Computed values

At the DFT-HSE06 level, calcium on the yttrium site (Ca<sub>Y</sub>) in intermetallic YGa<sub>5</sub>Al (P4/mmm) (doped with 16.7% calcium) (remark: doubtful: the k-mesh, or the interpolation on it, may be too coarse) shows a mean density of states in a window of roughly ±0.4 eV centred on E<sub>F</sub> of 0.301 states/eV per atom. According to DFT-HSE06, tin on the aluminum site (Sn<sub>Al</sub>) in ordered W<sub>2.5</sub>Mo<sub>0.5</sub>Al (P-4m2) (1 out of 8) has a mean density of states in a window of roughly ±0.4 eV centred on E<sub>F</sub> of 0.346 states/eV per atom. At the DFT-r2SCAN level, Ge substituting for Pt in L11 PtCu (R-3m) (1 in 16) shows a mean density of states in a window of roughly ±0.4 eV centred on E<sub>F</sub> of 0.478 states/eV per atom. According to DFT (LDA), NbWS3Se (P3m1) has a mean density of states in a window of roughly ±0.4 eV centred on E<sub>F</sub> of 0.387 states/eV per atom. According to r2SCAN+rVV10, Pb substituting for Sn in CoSn2 (I4/mcm) (1 in 16) has a mean density of states in a window of roughly ±0.4 eV centred on E<sub>F</sub> of 0.490 states/eV per atom. According to r2SCAN+SOC, intermetallic TaPd<sub>9</sub>Ga<sub>2</sub> (P4/mmm) has a mean density of states in a window of roughly ±0.4 eV centred on E<sub>F</sub> of 0.428 states/eV per atom. At the r2SCAN+rVV10 level, intermetallic MgGa (P-6m2) shows a mean density of states in a window of roughly ±0.4 eV centred on E<sub>F</sub> of 0.321 states/eV per atom. According to DFT-HSE06, phosphorus on the selenium site (P<sub>Se</sub>) (site 2 of 2) in Y<sub>8</sub>CuSe<sub>7</sub> (yttrium copper selenide) (I4/mmm) (1 out of 14) has a mean density of states in a window of roughly ±0.4 eV centred on E<sub>F</sub> of 0.375 states/eV per atom.